| Compound | Space group | System | Theory | Formation energy [eV] |
|---|---|---|---|---|
| Zr2TaCo2Si3 | Cmc21 | neutral Si vacancy (site 3 of 3), 48-atom cell, from the pure elements | PET-OMAD-S (machine-learned potential) | 4.0 |